* reaction Ru(EtCp)(dmpd)* → Ru(dmpd)* + (EtCp)* on Ru(0001) precovered with 10.1 H per nm², 1.59 nm² cell, dmpd: 2,4-dimethylpentadienyl: r2SCAN+rVV10//rev-vdW-DF2 (remark: the same calculation in rev-vdW-DF2 missed its lab check on clean surfaces' barriers; the layer rearranges into a higher form than its reference, and a lower one may exist; the search may have missed a lower arrangement of the layer; any barrier to entering the layer is left out; DFT didn't follow the whole path; the saddle is mainly another motion than the bond's breaking) apparent activation barrier, referenced to the gas-phase reactant -0.05 eV
* elementary step SiH₂Cl₂* + * → SiH₂Cl* + Cl* on Rh(111): r2SCAN+rVV10//rev-vdW-DF2 (remark: the same calculation in rev-vdW-DF2 missed its lab check; it probably has a faster way to split; only an estimate, as no saddle converged; the slab's lower magnetic state isn't used; a reactant or product has no intact minimum) apparent activation barrier, referenced to the gas-phase reactant -0.60 eV
* reaction Al(C2H5)2(EtCp)* → Al(C2H5)2* + (EtCp)* on Al/Ni-terminated NiAl(110): r2SCAN+rVV10//rev-vdW-DF2 (remark: the same calculation in rev-vdW-DF2 missed its lab check; only an estimate, as no saddle converged) apparent activation barrier, referenced to the gas-phase reactant -1.27 eV
* MoO₂Br₂(ads) → MoO₂Br(ads) + Br(ads) on Mo(110) at an O precoverage of 6.2 nm⁻², cell cross-section 1.12 nm^2: RPBE//rev-vdW-DF2 (remark: the layer rearranges into a higher form than its reference, and a lower one may exist) apparent activation barrier, referenced to the gas-phase reactant -1.50 eV, ΔETS relative to the clean surface (gas-phase reference for both) 1.56 eV
* splitting of chemisorbed SiFI₃ into adsorbed SiFI₂ and an iodine adatom on Si-terminated TaSi₂(101̄2): RPBE//rev-vdW-DF2 apparent activation barrier, referenced to the gas-phase reactant 0.60 eV
* Nb(N(CH₃)₂)5(ad) → Nb(N(CH₃)₂)4(ad) + N(CH₃)₂(ad) on NbSi₂(101̄2) (Si-terminated): RPBE//rev-vdW-DF2 (remark: an earlier saddle may be higher) apparent activation barrier, referenced to the gas-phase reactant 1.48 eV
* the reaction CH2NH* → CH2* + NH* on Si-terminated C49-TiSi2(021) (axes a < c < b): RPBE//rev-vdW-DF2 apparent activation barrier, referenced to the gas-phase reactant -0.23 eV
* SiF₂I₂* → SiF₂I* + I* on the Si-terminated tetragonal MoSi₂(112) surface: RPBE//rev-vdW-DF2 apparent activation barrier, referenced to the gas-phase reactant 0.62 eV
* reaction SiI3N(C(CH3)(NCH3))(CH3)* → Me-amd* + SiI3* on Sc/Si-terminated ScSi(010) (axes c < a < b), Me-amd: N,N'-dimethylacetamidinate: RPBE//rev-vdW-DF2 (remark: it probably has a faster way to split; only an estimate, as no saddle converged; a reactant or product has no intact minimum) apparent activation barrier, referenced to the gas-phase reactant -0.40 eV
* reaction Ru(C6H6)(chd)* → Ru(chd)* + C6H6* on Ru/Si-terminated CsCl-type RuSi(110), chd: 1,3-cyclohexadiene: RPBE//rev-vdW-DF2 (remark: only an estimate, as no saddle converged) apparent activation barrier, referenced to the gas-phase reactant 3.17 eV
* dissociation of adsorbed NH₃ into adsorbed NH₂ and H on Ir(111) at an EtCp precoverage of 1.2 nm⁻², cell cross-section 1.61 nm^2: RPBE//rev-vdW-DF2 (remark: any barrier to entering the layer is left out) apparent activation barrier, referenced to the gas-phase reactant 0.79 eV
* splitting of chemisorbed SiCl₂I₂ into adsorbed SiCl₂I and an iodine adatom on Si-terminated CoSi₂(111): RPBE//rev-vdW-DF2 apparent activation barrier, referenced to the gas-phase reactant 0.86 eV
* the reaction Al(C2H5)3* → Al(C2H5)2* + C2H5* on Al-terminated θ-CuAl2(001) precovered with 1.1 acac per nm², 1.83 nm² cell, acac: acetylacetonate: r2SCAN+rVV10//rev-vdW-DF2 (remark: the same calculation in rev-vdW-DF2 missed its lab check on clean surfaces' barriers) apparent activation barrier, referenced to the gas-phase reactant -1.22 eV
* the reaction SiH2Cl2* → SiH2Cl* + Cl* on Si-terminated ZrSi2(021) (axes c < a < b): RPBE//rev-vdW-DF2 (remark: DFT didn't follow the whole path) apparent activation barrier, referenced to the gas-phase reactant 0.49 eV
* I loss from adsorbed SiI₃N(C(CH₃)(NCH(CH₃)₂))(CH(CH₃)₂) to give SiI₂N(C(CH₃)(NCH(CH₃)₂))(CH(CH₃)₂)* and I* on the Si termination of NiSi₂(111): RPBE//rev-vdW-DF2 (remark: the barrier may be too low, as DFT didn't follow the whole path) apparent activation barrier, referenced to the gas-phase reactant 1.52 eV
* the reaction Ni(CO)4* → Ni(CO)3* + CO* on Ni/Si-terminated NiSi(111) precovered with 2.6 H per nm², 1.16 nm² cell: RPBE//rev-vdW-DF2 (remark: only an estimate, as no saddle converged) apparent activation barrier, referenced to the gas-phase reactant 0.55 eV
* reaction Al(CH2CHCH2)(N(CH3)2)2* → Al(CH2CHCH2)(N(CH3)2)* + N(CH3)2* on Al/Co-terminated CoAl(110): optB88-vdW//rev-vdW-DF2 (remark: the same calculation in rev-vdW-DF2 missed its lab check) apparent activation barrier, referenced to the gas-phase reactant -2.66 eV
* reaction AlH3(N(CH3)3)* → AlH2(N(CH3)3)* + H* on Al-terminated RuAl(100) precovered with 14.9 Al per nm², cell cross-section 1.07 nm^2: optB88-vdW//rev-vdW-DF2 (remark: the same calculation in rev-vdW-DF2 missed its lab check on clean surfaces' barriers; the layer is metastable) apparent activation barrier, referenced to the gas-phase reactant -0.91 eV, ΔETS relative to the clean surface (gas-phase reference for both) 0.30 eV
* dissociation of adsorbed AlH₂Br into adsorbed AlH₂ and an adsorbed Br atom on Al-terminated γ-TiAl(110): optB88-vdW//rev-vdW-DF2 (remark: the same calculation in rev-vdW-DF2 missed its lab check) apparent activation barrier, referenced to the gas-phase reactant -1.64 eV
* reaction Zn(iPr-amd)(C2H5)* → Zn(C2H5)* + iPr-amd* on Cu(111), iPr-amd: N,N'-diisopropylacetamidinate: RPBE//rev-vdW-DF2 (remark: the top lies below the separated reactants or products) apparent activation barrier, referenced to the gas-phase reactant 0.78 eV